r²SCAN+SOC predicts that Fe3Pd3Pt2 (space group Cmmm) has a local orbital moment on Pt for spin quantisation along the a axis of 0.122 μB and a m<sub>orb</sub>(Pt) for M ∥ b of 0.107 μB. r²SCAN+SOC predicts that electrons in Ge3As2Te6 (space group R3m) (remark: The undoped crystal's own electrons and holes change the coefficient by 10 μV/K or more up to 10²⁰ per cm³ at 300 K, up to 10²⁰ at 600 K and up to 10²¹ at 900 K, and the second set's often at heavier doping and lower temperature too. Those values, of which some even have their sign reversed, hang on the overlap, and on giving electrons and holes the same relaxation time. r2SCAN can close a real gap. HSE06 gives these bands no gap) has a Seebeck coefficient S at T = 900 K and doping concentration 1e+20 cm⁻³ of 8 μV K⁻¹ and a Seebeck coefficient S at T = 900 K and doping concentration 1e+21 cm⁻³ of -61 μV K⁻¹. r²SCAN predicts that MnYSrS<sub>4</sub> (space group P-1) has a m<sub>e</sub>* of 5.80 mₑ. r²SCAN predicts that BiNi<sub>2</sub>La<sub>5</sub> (space group I4/mcm) has a Bi NQCC (absolute value) of 26.9 MHz and a highest NQR transition frequency for Bi of 4.49 MHz.